Computed values

[SevenNet-0 (machine-learned potential)] Zr3Ti4N7 (C2/m), neutral zirconium antisite on the titanium site (site 1 of 2), relative to the pure elements, supercell of 42 atoms: energy of formation = 0.24 eV
[DFT-PBEsol] InGa5N6 (P3m1), neutral N vacancy (site 1 of 6), 36-atom cell, from the pure elements (remark: doubtful: it includes the strain energy of another functional's geometry): energy of formation = 3.73 eV
[PET-OMat-S (machine-learned potential)] BN (Cmc21), neutral nitrogen vacancy, 32-atom supercell at +1% equibiaxial strain parallel to (11-20), N-rich growth conditions: energy of formation = 5.63 eV
[DFT-PBE] GeSe2 (P-3m1), neutral O interstitial, 27-atom cell, Se-rich (remark: doubtful: it includes the strain energy of another functional's geometry): energy of formation = -0.38 eV
[optB88-vdW] MnP-type PtSi, neutral platinum vacancy, in the silicon-rich limit, using a cell of 32 atoms (remark: doubtful: it includes the strain energy of another functional's geometry): energy of formation = -0.01 eV
[PET-OMAD-S+D3(BJ) (machine-learned potential)] ordered ZnSe0.5S0.5 (P-4m2), neutral interstitial lithium, biaxially strained by +2% in the (001) plane, supercell of 32 atoms, pure-element chemical potentials: energy of formation = -0.49 eV
[DFT-PBEsol] Y2GaVO7 (Cm), neutral oxygen vacancy (site 1 of 5), relative to the pure elements, supercell of 33 atoms: energy of formation = 5.47 eV
[PBE+D3(BJ)] Ga3AlP4 (Pmm2), neutral Ga interstitial, 32-atom cell, from the pure elements (remark: doubtful: it includes the strain energy of another functional's geometry): energy of formation = 3.71 eV
[SevenNet-0 (machine-learned potential)] HfZrN2 (Pm), neutral Hf vacancy (site 1 of 3), 24-atom cell, from the pure elements: energy of formation = 2.97 eV
[r²SCAN+rVV10] Fe3Co2Al (P4/mmm), neutral C interstitial, 24-atom cell, from the pure elements (remark: doubtful: it includes the strain energy of another functional's geometry): energy of formation = 1.75 eV
[DFT-PBE] NiAl7 (P-1), neutral aluminum vacancy (next to 11 Al and 1 Ni), in the aluminum-rich limit, using a cell of 32 atoms (remark: doubtful: it includes the strain energy of another functional's geometry): energy of formation = 0.46 eV
[DFT-PBE] TiHfCN (R3m), neutral Hf vacancy, 28-atom cell, from the pure elements: energy of formation = 5.20 eV
[PBE+D3(BJ)] NbMoSe4 (P-6m2), neutral Mo-on-Nb antisite, 24-atom cell, from the pure elements: energy of formation = 0.53 eV
[DFT-PBEsol] Cd6ZnS7 (P1), neutral cadmium vacancy (site 4 of 6), relative to the pure elements, supercell of 28 atoms: energy of formation = 3.94 eV
[PET-MAD-S 1.6 (machine-learned potential)] ScNbSi2 (Pmc21), neutral silicon vacancy (next to 4 Nb, 3 Sc and 2 Si), relative to the pure elements, supercell of 32 atoms: energy of formation = 2.30 eV
[PET-OMat-S (machine-learned potential)] Hf5Nb3N8 (P2/m), neutral niobium vacancy (site 1 of 2), relative to the pure elements, supercell of 32 atoms: energy of formation = 0.46 eV
[MACE-MPA-0 (machine-learned potential)] Ge2Si5 (Imm2), neutral silicon self-interstitial, in the silicon-rich limit, using a cell of 28 atoms: energy of formation = 3.07 eV
[DFT-PBE] NbS2, neutral S vacancy in a sheet, 36-atom cell, S-rich: energy of formation = 1.55 eV
[PET-MAD-S 1.6 (machine-learned potential)] TaW2MoN4 (P3m1), neutral W-on-Mo antisite, 32-atom cell, from the pure elements: energy of formation = 0.34 eV
[DFT (LDA)] WTi3N4 (P-3m1), neutral N vacancy (next to 6 Ti), 32-atom cell, from the pure elements: energy of formation = 4.36 eV
[optB88-vdW] VWMoSi6 (Fmm2), neutral interstitial carbon, relative to the pure elements, supercell of 27 atoms (remark: doubtful: it includes the strain energy of another functional's geometry): energy of formation = 3.35 eV
[DFT-PBEsol] Sr5Si2Se (P4/mmm), neutral selenium antisite on the silicon site, relative to the pure elements, supercell of 32 atoms: energy of formation = -3.46 eV
[DFT-PBEsol] Hg4GaVO8 (F222), neutral interstitial copper, relative to the pure elements, supercell of 28 atoms: energy of formation = 0.74 eV
[DFT-PBEsol] ordered Hf0.5Zr0.25Ti0.25O2 (I-42m), neutral oxygen vacancy (4-fold site), relative to the pure elements, supercell of 24 atoms: energy of formation = 5.72 eV